First-principles data

crystal	case	method	remark	result
hydrogen interstitial defect in a-In-Zn-O, In/Zn = 1/3	153-atom supercell, sample 7	DD-PBE0 + transition-state theory with r2SCAN prefactors	a learned potential made the glass; the activation energy is too high, to judge by measurements	log D0 (base 10, D0 in cm²/s) from the Arrhenius relation D = D0 exp(-Ea/kT), q = +1, 100 to 400 °C -0.8
oxygen vacancy in amorphous indium–zinc oxide (In:Zn atomic ratio 1:5)	150-atom supercell, sample 5	r2SCAN + transition-state theory	a learned potential made the glass; not checked against measurements	log D0 (base 10, D0 in cm²/s) from the Arrhenius relation D = D0 exp(-Ea/kT), q = +2, 100 to 400 °C -0.5